MACE-MPA-0 (machine-learned potential) predicts that WMo3N4 (P-6m2) has a bulk modulus B of 439 GPa.